compound & symmetry & case & functional & result \\
\hline
Ba$_{3}$O$_{7}$Sr$_{4}$ & #71 & - & an optimally tuned hybrid (PBE-based) & tuned share of exact exchange at short range 25.2 %; spread of the Wannier function that it's tuned on 1.58 Å² \\
Cd$_{7}$Cu$_{16}$S$_{8}$Se$_{24}$Si$_{8}$Sn & #8 & - & r2SCANh & volume 22 Å³/atom \\
Zr2CdTl & Cmmm & - & r2SCAN & volume 22 Å³/atom \\
Ge$_{6}$Hf$_{5}$Sc$_{5}$ & #38 & (100) facet & r2SCAN & adsorption energy of whole CH4 in r2SCAN -0.31 eV \\